Calculated properties

L21 Ru2VGe
functional: DFT (r2SCAN)
N_4d(EF) of Ru in states/(eV·Ru atom): 0.20
N_3d(EF) of V in states/(eV·V atom): 2.03
N_4s(EF) of Ge in states/(eV·Ge atom): 0.061
N_4p(EF) of Ge in states/(eV·Ge atom): 0.063

lutetium oxycarbonate (Cmcm, orthorhombic)
functional: DFT (r2SCAN)
mean atomic volume: 11.5 Å³ per atom

Li2CrUSe4 (P2/m, monoclinic)
functional: DFT (r2SCAN)
magnetization M: 0.75 μ_B/atom

C17H12O5 (P2_1, monoclinic)
functional: hybrid DFT (HSE06)
calculated bandgap energy: 3.24 eV

BaLaAgSi3 (Fmmm, orthorhombic)
functional: DFT (r2SCAN)
Ba 5p orbital occupancy per atom: 6.0
centroid of the occupied Ba 5p PDOS (EF = 0): -13.65 eV
La 5d orbital occupancy per atom: 2.2
centroid of the occupied La 5d PDOS (EF = 0): -2.27 eV
La 4f orbital occupancy per atom: 0.1
centroid of the occupied La 4f PDOS (EF = 0): -1.89 eV

CaPd2Ga (P6_3/mmc, hexagonal)
functional: DFT (r2SCAN)
real part ε1 of the complex permittivity for 633 nm light: -4.4
imaginary permittivity ε″ at 633 nm: 4.7

CsCl-type indium monotelluride
functional: r2SCAN+rVV10
N_5s(EF) of In in states/(eV·In atom): 0.20
N_5p(EF) of In in states/(eV·In atom): 0.094
N_5s(EF) of Te in states/(eV·Te atom): 0.015
N_5p(EF) of Te in states/(eV·Te atom): 0.83

NaLi3CrSbO6 (C2, monoclinic)
functional: r2SCAN+U
mean atomic volume: 9.8 Å³ per atom

NbGa2 (Pnma, orthorhombic)
functional: DFT (r2SCAN)
imaginary part of the interband dielectric function at 0.5 eV: 30
imaginary part of the interband dielectric function at 0.75 eV: 35
imaginary part of the interband dielectric function at 1 eV: 34
imaginary part of the interband dielectric function at 1.25 eV: 26
imaginary part of the interband dielectric function at 1.5 eV: 23
imaginary part of the interband dielectric function at 2 eV: 22

Au2CuGe (P4/mmm, tetragonal)
functional: DFT (r2SCAN)
CIELAB lightness: 84
a* coordinate in CIELAB color space: 0.00
b* (CIELAB color): 4
metric chroma C*ab: 4

Sc3Te2Se (C2/m)
functional: DFT (r2SCAN)
imaginary part of the interband dielectric function at 3 eV: 5.6
imaginary part of the interband dielectric function at 5 eV: 7.8

yttrium sesquiselenide (C2/c, monoclinic)
functional: r2SCAN+rVV10
shear modulus μ: 30.3 GPa
elastic modulus (E): 75.6 GPa
Poisson's ratio ν: 0.25
volumetric mass density: 4.84 g/cc
incompressibility K: 48.6 GPa
AU: 0.87
experimental value: Y2Se3 (Fddd): density 5.13 g/cm³

La4NiTe3 (Cmmm, orthorhombic)
functional: r2SCAN+rVV10
mean atomic volume: 32.1 Å³ per atom

Mg3AuAl3Si2 (P-62m)
functional: DFT (r2SCAN)
imaginary part of the interband dielectric function at 0.5 eV: 11
imaginary part of the interband dielectric function at 0.75 eV: 7.2
imaginary part of the interband dielectric function at 1 eV: 7.5
imaginary part of the interband dielectric function at 1.25 eV: 29
imaginary part of the interband dielectric function at 1.5 eV: 30
imaginary part of the interband dielectric function at 2 eV: 41

LiAuAl (P6_3/mmc, hexagonal)
functional: DFT (r2SCAN)
imaginary part of the interband dielectric function at 0.5 eV: 54
imaginary part of the interband dielectric function at 0.75 eV: 65
imaginary part of the interband dielectric function at 1 eV: 40
imaginary part of the interband dielectric function at 1.25 eV: 29
imaginary part of the interband dielectric function at 1.5 eV: 23
imaginary part of the interband dielectric function at 2 eV: 13

TiV3O8 (P1, triclinic)
functional: r2SCAN+U
C24: -3.5 GPa
C25: 6.0 GPa
C26: 23.1 GPa
C34: -8.6 GPa
C35: -8.3 GPa
C36: 6.4 GPa

ScTaRu2 (Fm-3m, cubic)
functional: DFT (r2SCAN)
Sc–Ru nearest-neighbor distance: 2.74 angstrom
Ta–Ru nearest-neighbor distance: 2.74 angstrom

strontium fluorosilicate (R-3m, rhombohedral)
functional: hybrid DFT (HSE06)
calculated minimum direct band gap: 10.07 eV
calculated Eg^SOC: 10.07 eV

Cu6Zn5 (Immm, orthorhombic)
functional: DFT (r2SCAN)
imaginary part of the interband dielectric function at 0.5 eV: 72
imaginary part of the interband dielectric function at 0.75 eV: 44
imaginary part of the interband dielectric function at 1 eV: 31
imaginary part of the interband dielectric function at 1.25 eV: 29
imaginary part of the interband dielectric function at 1.5 eV: 19
imaginary part of the interband dielectric function at 2 eV: 8.3

Bi4F15 (R-3c)
functional: hybrid DFT (HSE06)
calculated bandgap energy: 0.00 eV

Mn3VBr8 (R-3m, rhombohedral)
functional: r2SCAN+U+rVV10 shifted to the HSE06 gap
direct optical absorption onset E_onset at 1 μm⁻¹: 3.85 eV
calculated E_onset − Eg: 0.08 eV
direct optical absorption onset E_onset at 10 μm⁻¹: 5.62 eV
α_direct at λ = 589 nm: 0.00 per μm
η_max of an ideal 0.5 μm thick solar cell (direct transitions only): 0.1 %

VFe14Si (Cmmm, orthorhombic)
functional: DFT (r2SCAN)
average net Bader charge per V atom: 0.89 e
average net Bader charge per Fe atom: -0.03 e
average net Bader charge per Si atom: -0.46 e

K(HF)(H2PO4) (P2_1/c, monoclinic)
functional: DFT (r2SCAN)
hole effective mass at 2° from the c axis: 31 m_0
effective mass of holes in the b direction: 47 m_0

Li4CeCu3F12 (Im-3, cubic)
functional: r2SCAN+U
Ce 5d orbital occupancy per atom: 0.9
centroid of the occupied Ce 5d PDOS (EF = 0): -6.50 eV
Ce 4f orbital occupancy per atom: 1.2
centroid of the occupied Ce 4f PDOS (EF = 0): -0.66 eV
Cu 3d orbital occupancy per atom: 9.6
centroid of the occupied Cu 3d PDOS (EF = 0): -2.49 eV